DFT results

Ba4Co6F19 (space group C2) by HSE06 -> maximum magnitude of the atomic-sphere moment μ(Co) 2.64 μB